With r²SCAN, we obtain for an O atom (bonded to 1 In and 2 Ga; 3.69 Å from the defect) at an O vacancy (charge +2; the missing O was bonded to 1 In and 2 Ga; nearest metals Ga at 2.1 Å, In at 2.3 Å, Ga at 3.1 Å, Ga at 3.5 Å and In at 3.6 Å) in amorphous In-Ga oxide (In:Ga = 1:5) (remark: not checked against measurements; a learned potential made the glass; without the cell's charged background, about 0.2 eV higher per unit of positive charge; with the core hole its sign may differ) an initial-state O 1s binding-energy shift (relative to its element's mean in the defect-free film) of -0.07 eV and an initial-state O 1s binding-energy shift (relative to the same atom without the defect) of 0.19 eV.
Calculations on PF3-precovered (3.7 nm⁻²), Si-terminated Mo3Si(110) with adsorbed SiCl4 (surface cell area 1.35 nm²) with RPBE//rev-vdW-DF2 (remark: the same calculation in rev-vdW-DF2 missed its lab check on clean surfaces) yield an adsorption energy (negative if bound) of 0.40 eV and a change in adsorption energy from the clean surface (positive if weaker) of 0.10 eV.
Calculations on a C atom (bonded to 3 H and N; one of 8 alike) of intact adsorbed Hf(NMe2)4 on Ir(111), with a quarter layer of O in fcc hollows (2×2) (coverage 0.98 per nm²) with PBEsol ΔSCF on r²SCAN+rVV10 geometries (remark: not checked against measurements) yield a core-level C 1s binding-energy shift (relative to C bonded to 3 H and N in gaseous Hf(NMe2)4, a mean over 8 such atoms, after adding the adsorbate-free surface's work function) of -0.74 eV.
With r²SCAN+rVV10//rev-vdW-DF2, we obtain for the reaction CH4* → CH3* + H* on Al/Co-terminated CoAl(110) precovered with 6.6 Al(CH3) per nm² (0.91 nm² cell) (remark: the same calculation in rev-vdW-DF2 missed its lab check on clean surfaces' barriers; the barrier may be too high, as the path starts above the reactants' lowest state; the slab's lower magnetic state isn't used) an activation barrier from the adsorbed reactant of 1.09 eV, an energy of the transition state relative to the gas-phase reactant of 0.99 eV and an energy of the transition state less that on the clean surface, both relative to the gas of 0.60 eV.